Computed values

Task: estimate the CCSD(T)//ωB97X-D3(BJ) result for the splitting of a free PbOCl molecule into neutral PbCl and O fragments (remark: not checked against measurements).
Answer: bond dissociation energy at 0 K 2.61 eV

Task: estimate the ωB97M-V//ωB97X-D3(BJ) result for the gas-phase ion-pair formation e⁻ + C4F10 → n-C4F9⁺ + F⁻ + e⁻ (parent molecule: decafluorobutane) (remark: not checked against measurements).
Answer: thermochemical onset at 0 K 10.83 eV

Task: estimate the RPBE//r2SCAN+rVV10 result for the reaction H2 → H* + H* (dissociative adsorption) on adsorbate-free Ru(0001) (1.01 nm² simulation cell) (remark: r2SCAN+rVV10 missed its lab check on barriers).
Answer: E_a from the adsorbed state 0.03 eV, ΔE_TS with reactants at infinite separation as reference -0.24 eV and reverse barrier height E_b,rev 0.63 eV

Task: estimate the r2SCAN meta-GGA result for Co(Ru) in CsCl-type ruthenium monoaluminide (remark: not checked against measurements).
Answer: Ω_rel -2.9 Å3, on-site magnetic moment of the solute 0.7 μ_B, change in total magnetic moment due to the defect 0.5 μ_B, dE_f/dε for biaxial strain in the (001) plane, tension positive 44 meV/% and slope of defect formation energy vs. axial tensile strain, uniaxial stress in the [100] direction 15 meV/%

Task: estimate the r2SCAN meta-GGA result for an O atom (bonded to 3 In; 3.60 Å from the defect) at interstitial H (charge -1; as a hydroxyl; nearest metals Ga at 2.4 Å, In at 2.7 Å, Ga at 2.7 Å, In at 2.9 Å and Ga at 3.2 Å) in amorphous InGaZnO4 (cooled at 3 K/ps) (remark: such values missed their lab check; a learned potential made the glass; it may ionize in a larger cell; metals trap two of the electrons, and in HSE06 such forms are almost never as stable as charge +1).
Answer: ¹⁷O C_Q 5.23 MHz and EFG asymmetry parameter η 0.58

Q: What does r2SCAN meta-GGA give for ZnO (P63mc) with Mo on 2.08% of the Zn sites (8.8×10²⁰ cm⁻³) (periodic array of neutral dopants, at the undoped r2SCAN lattice, no spin-orbit coupling) (remark: the same calculation in HSE06 missed its lab check)?
A: The m_opt,∥c (undoped host, RBA, matched electron concentration) is 0.509 mₑ and the optical effective mass normal to c of the undoped host at the same electron density in the rigid-band approximation is 0.530 mₑ.

Task: estimate the HSE06 hybrid DFT result for Ge adatom on free-standing monolayer 2H-WSe2 (remark: such sites, shapes and spins missed their lab check).
Answer: net spin magnetic moment (q = +2) 0.0 μ_B, d_NN(Ge–Se), q = +2 2.53 Å, perpendicular height of the Ge atom above the sheet's outermost atomic plane for q = +2 1.51 Å, net atomic charge of Ge from Bader analysis, charge state +2 0.86 e, net spin magnetic moment (q = +1) 1 μ_B and d_NN(Ge–Se), q = +1 2.58 Å

Q: What does r2SCAN ΔSCF give for an In(Si)-H(i) pair in diamond cubic elemental silicon (Fd-3m, cubic) (charge 0, atom: Si with 1 H at 1.49 Å and 3 Si at 2.33 to 2.34 Å, 1.5 Å from the defect) (remark: such values missed their lab check; one k-point can split like atoms by about 0.3 eV; the frozen core may make Si's shifts 10 to 20% too large)?
A: The initial-state term of ΔE_B(Si 2p) (defective minus perfect crystal) is 0.19 eV and the final-state relaxation contribution to the Si 2p BE shift from the perfect-lattice value is 0.08 eV.

Task: estimate the HSE06 + Boltzmann transport with a constant mean free path result for elemental gallium-I (r2SCAN cell and atomic positions, with b > c > a) (remark: not checked against measurements).
Answer: transverse ordinary magnetoresistance Δρ/ρ_0 (three-axis mean, B × mean free path = 100 T·nm) 4.5 %, transverse ordinary magnetoresistance Δρ/ρ_0 (three-axis mean, B × mean free path = 1000 T·nm) 74 %, orbital magnetoresistance with field parallel to current (average of three axes, B times mean free path = 100 T nm) 1.8 % and orbital magnetoresistance with field parallel to current (average of three axes, B times mean free path = 1000 T nm) 30 %

Q: What does LAK give for ZrTi2Ga4 (I4/mmm, tetragonal) (DFT-r2SCAN optimised crystal structure)?
A: The product of bulk resistivity and electron mean free path for current along a, with constant mean free path is 18.3 ×10⁻¹⁶ Ω m², the c-axis ρ₀λ figure of merit in the constant-mean-free-path approximation is 8.78 ×10⁻¹⁶ Ω m² and the resistivity × mean free path (constant MFP, based on direction-averaged conductivity) is 13.4 ×10⁻¹⁶ Ω m².

Task: estimate the rev-vdW-DF2 result for the reaction CH3NC(CH3)(O)O* → CH3C(O)O* + CH3N* on Cu(111) (remark: not checked against measurements).
Answer: reaction energy with each species adsorbed separately -1.25 eV

Q: What does r2SCAN meta-GGA give for polar orthorhombic (Pca21) ZrO2 with La on 3.12% of the cation sites, Ga on 3.12% of the cation sites and compensating vacancies on 1.56% of the O sites (stress-free, one quasi-random Zr30LaGaO63 cell) (remark: not checked against measurements)?
A: The cell length a is 5.288 Å, the unit-cell parameter b is 5.066 Å and the unit-cell dimension along the c axis is 5.120 Å.